DFT results

crystal & case & method & remark & log10 of the uptake rate ratio of Ru(0001) to AlN at 150 °C & log10 of the uptake rate ratio of Ru(0001) to AlN at 250 °C & log10 of the uptake rate ratio of Ru(0001) to AlN at 350 °C \\
\hline
bare Ru(0001) versus AlN(0001), with NH2 on three in four of the top Al atoms and NH3 on the rest & initial uptake of tricarbonyl(trimethylenemethane)ruthenium after the inhibitor acetic acid (100 Pa; a layer with a one-molecule gap in each cell wherever it stays), precursor at 10 Pa & transition-state theory on rev-vdW-DF2//r²SCAN+rVV10 (no better than guessing on published processes) & this method missed its lab check on sticking probabilities; first steps on ideal surfaces, not a film's selectivity; this approach missed its lab check on selectivity; uptake on AlN may be too low; uptake on Ru(0001) is rough & -6.1 & -5.2 & -4.6 \\